crystal  symmetry  system  method  remark  result
Ca  Im3̄m, cubic  (211) facet, a half-occupied layer of Ca termination above Ca  r²SCAN  -  outer atoms move out from slab middle (Ca) -0.32 Å
Pd₂₀Y₃P₆  Fm3̄m, cubic  (111) facet, 3 Pd termination above 3 Pd and 3 P  r²SCAN  -  outer atoms move out from slab middle (Pd) -0.22 Å
Zr₂HfC₃  C2/m, monoclinic  (101̄) facet, Zr2HfC3 termination above Zr2HfC3  r²SCAN  -  outer atoms move out from slab middle (C) -0.02 Å; outer atoms move out from slab middle (Zr) -0.07 Å; outer atoms move out from slab middle (Hf) -0.11 Å
ZnCdGe₂As₄  I4̄, tetragonal  (100) facet, 2 As termination above CdZnGe₂  r²SCAN  -  outer atoms move out from slab middle (As) -0.03 Å
CsOH·2H₂O  Pca2₁, orthorhombic  (010) facet, O termination above H  r²SCAN  -  outer atoms move out from slab middle (O) -0.28 Å
double perovskite TaAlCa₂O₆  -  (010) facet, 2 O termination above Ca  r²SCAN  -  outer atoms move out from slab middle (O) -0.20 Å
Zn₂PN₃  Cmc2₁, orthorhombic  (110) facet, a half-occupied layer of Zn termination above N  r²SCAN  -  outer atoms move out from slab middle (Zn) -0.29 Å
6H-perovskite MgBa₃Sb₂O₉  -  (0001) facet, a half-occupied layer of Mg termination above BaO₃  r²SCAN  -  outer atoms move out from slab middle (Mg) -0.53 Å
Cu₂MgY  P6₃/mmc, hexagonal  (101̄1) facet, a half-occupied layer of Mg termination above Y  r²SCAN  -  outer atoms move out from slab middle (Mg) -0.26 Å
Pt₃Ni  P6₃/mmc, hexagonal  (101̄0) facet, NiPt termination above 2 Pt  r²SCAN  -  outer atoms move out from slab middle (Ni) -0.26 Å; outer atoms move out from slab middle (Pt) -0.20 Å
RhSc₃C₄  Immm, orthorhombic  (100) facet, RhSc3C4 termination above RhSc3C4  r²SCAN  -  outer atoms move out from slab middle (Sc) -0.07 Å; outer atoms move out from slab middle (Rh) -0.10 Å; outer atoms move out from slab middle (C) -0.14 Å
Ba₃GeO  I4/mcm, tetragonal  (100) facet, Ba termination above BaGeO  r2SCAN+rVV10  The ionisation energy lies outside the usual range, so it may be wrong  outer atoms move out from slab middle (Ba) -0.15 Å